Calculated properties

fluorine-doped In2O3 (Ia-3) containing 4.8×10²⁰ cm⁻³ of substitutional F_O (1.04% of that sublattice), periodically repeated neutral dopants, lattice constants fixed at the undoped r2SCAN values, no SOC
functional: DFT (r2SCAN)
remark: not checked against measurements
Fermi level above the conduction band edge: 0.843 eV

Ge-doped ZnO (P63mc, 2.08% of Zn sites substituted, 8.8×10²⁰ cm⁻³), periodic impurity array (q = 0), undoped r2SCAN latt. params., site sym. 3m, w/o SOC
functional: HSE06 on r2SCAN geometries
remark: not checked against measurements; the Fermi level is uncertain
Fermi level above the conduction band edge: 1.512 eV

crystalline Si3Ge (P-4m2) with 1.9×10²⁰ cm⁻³ of As impurities at 0.521% Si-site occupancy, ordered alloy host, neutral dopants in a periodic supercell, site with 2 Si and 2 Ge neighbors, lattice fixed at undoped r2SCAN values, C2v site, without spin-orbit coupling
functional: DFT (r2SCAN)
remark: not checked against measurements; another form is close in energy, and other methods may prefer it
Fermi level above the conduction band edge (undoped host with as many electrons in rigid bands): 0.226 eV
density of states at the Fermi level (undoped host with as many electrons in rigid bands): 2.1e+21 per eV per cm³

MgZnO2 (Pmc21) with Al on 6.25% of the Mg sites (1.3×10²¹ cm⁻³), ordered alloy, periodic array of neutral dopants, at the undoped r2SCAN lattice, no spin-orbit coupling
functional: LAK on r2SCAN geometries
remark: not checked against measurements
Fermi level above the conduction band edge (undoped host with as many electrons in rigid bands): 1.084 eV
density of states at the Fermi level (undoped host with as many electrons in rigid bands): 2.3e+21 per eV per cm³

tin-doped α-Ga2O3 (R-3c), 3.12% Ga-site substitution, 1.3×10²¹ cm⁻³, periodically repeated neutral dopants, lattice constants fixed at the undoped r2SCAN values, no SOC
functional: TASK on r2SCAN geometries
remark: not checked against measurements
Fermi level above the conduction band edge (undoped host with as many electrons in jellium): 1.214 eV

wurtzite CdSe (P6₃mc) in which Ga replaces 6.25% of the Cd atoms, a dopant density of 1.1×10²¹ cm⁻³, ordered neutral dopants, r2SCAN+rVV10 lattice parameters of the pristine host, spin-orbit coupling neglected
functional: DFT (r2SCAN)
remark: not checked against measurements
Fermi level above the conduction band edge (undoped host with as many electrons in rigid bands): 1.498 eV
density of states at the Fermi level (undoped host with as many electrons in rigid bands): 2.2e+21 per eV per cm³

cubic BN (F-43m) with Ge on 3.12% of the B sites (2.7×10²¹ cm⁻³), periodic array of neutral dopants, at the undoped r2SCAN lattice, no spin-orbit coupling
functional: DFT (r2SCAN)
remark: not checked against measurements
Fermi level above the conduction band edge: 0.735 eV

Ga_Zn-doped Zn2SnO4 (P4122) at 6.25% site fraction, 1.5×10²¹ Ga/cm³, periodically repeated neutral dopants, site with 6 O neighbors and point symmetry 2, r2SCAN lattice constants of the pristine host, no SOC
functional: LAK on r2SCAN geometries
remark: not checked against measurements; another form is close in energy, and other methods may prefer it
Fermi level above the conduction band edge: 1.366 eV

cubic ZnS (F-43m) with I on 6.25% of the S sites (1.6×10²¹ cm⁻³), periodic array of neutral dopants, at the undoped r2SCAN lattice, no spin-orbit coupling
functional: HSE06 on r2SCAN geometries
remark: not checked against measurements; the sampled k-points may miss some valleys
Fermi level above the conduction band edge (undoped host with as many electrons in jellium): 1.279 eV